Simulation summary

- ordered Ga0.75In0.25N (I4/mmm, no. 139), on the lattice of Sc3InN4: AM05 (remark: doubtful) density of states N(E) averaged over approximately E_F ± 0.2 eV 0.077 states/eV per atom
- Ag6SiMoO8 (R3, no. 146): HSE06 computed E_g^dir 2.233 eV
- Al4PAs2Sb (Pmm2, no. 25), +1% biaxial strain in the (001) plane: PBEsol hole effective mass m_h* harmonically averaged over directions 0.362 m_0, total energy per atom referenced to zero strain 1.454 meV/atom, ⟨σ_∥⟩ (tension positive) 0.997 GPa
- ScSb3Se2Te4, 2D sheet, +4.8% uniaxial strain in its plane, at right angles to a shortest lattice vector: PBE computed band-gap energy 0.72 eV